Simulation summary

formula  symmetry  method  maximum ρλ over the transport axes [×10⁻¹⁶ Ω m²]
Ca$_3$IrN$_3$  P6$_3$/m, no. 176  r2SCAN  72.2